Computed values

We ran HSE06 on CuCoCl3I (space group P1) and found that its net magnetization is 0.67 μ_B/atom.
We ran LDA on a neutral Lu vacancy in LuScB2O6 (space group R-3) (40-atom cell) and found that its calculated largest eigenvalue gap in the neighborhood of the Fermi level is 4.057 eV and its calculated HOMO-LUMO energy gap ΔEHL is 0.000 eV.
We ran rVV10 on trigonal GeBiTe₃ (space group No. 162) and found that its ΔHf is -0.14 eV atom⁻¹.
When Sc substituting for Ta in Zr2TaMoC4 (space group P1) (1 in 4) is calculated with MS0 (remark: doubtful: it includes the strain energy of another functional's geometry), the substitution energy E_sub is -0.59 eV.
We ran r2SCAN+rVV10 on the (110) tetragonal In₅NiRh₄ surface (space group No. 123) (4.4 Å thin film) and found that its workfunction is 4.59 eV.
We ran HSE06 on SrCoGe2O6 (space group C2/c) and found that its net magnetization is 0.30 μ_B/atom.
When vanadium on the tantalum site in trirutile-type Ta₂NiO₆ (1/8 substitution) is calculated with PBEsol+DMFT, the maximum long-time d-shell magnetic moment in the paramagnetic phase is 1.852 Bohr magnetons and the instantaneous d-shell moment (maximum over sites) is 1.896 Bohr magnetons.
We ran LDA on the (110) orthorhombic GaTi₃O surface (space group No. 63) (5.9 Å thin film) (remark: doubtful: it includes the strain energy of another functional's geometry) and found that its surface energy γ is 2.34 J/m².
We ran LDA on V_Se⁰ (site 2 of 4) in a sheet of Ga₃InSe₄ (32-site supercell) and found that its electron affinity is 4.69 eV.
When a (100)-oriented film of In₃Y₄Mg (film thickness ~10 Å, {110}-oriented with respect to the parent cubic axes, Ga in place of the outermost In) is calculated with PBEsol, the average DOS within approximately ±0.2 eV of the Fermi level is 0.870 states/eV per atom.
We ran SevenNet-l3i5 (machine-learned potential) on the (001) orthorhombic ZrSc₂N₃ surface (space group No. 71) (4.8 Å thin film) and found that its surface energy γ is 2.31 J/m².
We ran BEEF-vdW on Pd_Si in tetragonal Ta₂Si (space group No. 140) (1/8 substitution) (remark: doubtful: it includes the strain energy of another functional's geometry) and found that its substitution energy E_sub is 1.47 eV.
When the (010) orthorhombic CoVGe surface (space group No. 62) (5.5 Å thin film) is calculated with r2SCAN (remark: doubtful), the workfunction is 4.56 eV.
We ran HSE06 on the (010) monoclinic Ge₂Bi₂Se₅ surface (space group No. 8) (8.6 Å thin film) and found that its calculated lowest direct band-gap energy E_dir is 0.697 eV.
We ran r2SCAN on Hf3TiN4 (space group P4/mmm) and found that its cell parameter a is 3.160 Å and its lattice parameter c is 8.946 Å.
We ran BEEF-vdW on trigonal SiGeBi₂Te₆ (space group No. 157) and found that its volume is 37.3 Å³/atom.
We ran PBEsol on trigonal Zn₂HgMgTe₄ (space group No. 156) and found that its elastic-constant Debye temperature TD is 178.9 K.
When the (001) triclinic Ni₇PdFe₄ surface (space group No. 2) (6.1 Å thin film) is calculated with r2SCAN, the workfunction is 4.97 eV.
We ran r2SCAN+SOC on V_S⁰ (next to 1 Cd, 2 Hg and 1 Zn) in monoclinic Zn₂HgCdS₄ (space group No. 6) (32-atom supercell, elemental reference states) (remark: doubtful: it includes the strain energy of another functional's geometry) and found that its defect formation enthalpy ΔHf is 1.42 eV.
We ran LDA on orthorhombic Al₂Ga₂ZnMgO₈ (space group No. 44) and found that its electron effective mass is 0.31 m₀.
We ran PBEsol on tetragonal TiHf₄C₅ (space group No. 87) and found that its bulk modulus K is 249 GPa.
We ran PBEsol on a (100)-oriented film of ZnSrAsF (approx. thickness 8 Å, P instead of the outermost As) and found that its average nearest-neighbor distance is 2.391 Å, its distance between the outermost atomic planes is 6.263 Å and its distance from a substituted site to the nearest host atom in the film is 2.325 Å.
When V_P⁰ (site 6 of 8) in monoclinic Al₅Ga₂InP₈ (space group No. 6) (32-atom supercell, elemental reference states) is calculated with WC (remark: doubtful: it includes the strain energy of another functional's geometry), the defect formation enthalpy ΔHf is 4.09 eV.
When a 2D slab of monoclinic VMo₂Se₅Te (space group No. 8) (1L nanosheet) is calculated with rVV10, the ΔHf is -0.43 eV atom⁻¹.
We ran PET-OMat-S (machine-learned potential) on rhombohedral AlPd₆La₂ (space group No. 166) and found that its volume is 19.4 Å³/atom.
We ran optB88-vdW on the (100) surface of CaPt2AlSi (space group P4/nmm) (4.1 Å film) and found that its calculated bandgap energy is 0.00 eV.
We ran PBEsol+DMFT on Zn_Ga in cubic GaCoRhFe (space group No. 216) (1/8 substitution) and found that its maximum long-time d-shell magnetic moment in the paramagnetic phase is 2.779 Bohr magnetons and its instantaneous d-shell moment (maximum over sites) is 2.945 Bohr magnetons.
When As_S in trigonal Pt₂SSeTe₂ (space group No. 164) (1/6 substitution) is calculated with PET-MAD-S 1.6 (machine-learned potential) (remark: doubtful: it includes the strain energy of another functional's geometry), the substitution energy E_sub is -0.32 eV.
We ran TASK on cubic CaNaP (space group No. 216) (remark: doubtful) and found that its directionally averaged hole effective mass (harmonic mean) is 3.619 m₀.
When tetragonal CuHfSc (space group No. 107) is calculated with HSE06, the average DOS within approximately ±0.2 eV of the Fermi level is 0.947 states/eV per atom and the mean Fermi velocity ⟨vF⟩ is 2.677 10⁵ m/s.
We ran rVV10 on monoclinic NbTaS₄ (space group No. 10) and found that its average DOS within approximately ±0.4 eV of the Fermi level is 0.525 states/eV per atom and its mixing enthalpy with respect to R3̄m TaS₂ and R3̄m NbS₂ is -3.053 meV/atom.
When IrRu8 (space group I4/mmm) is calculated with PET-OMat-S (machine-learned potential), the ΔHf is 0.07 eV atom⁻¹.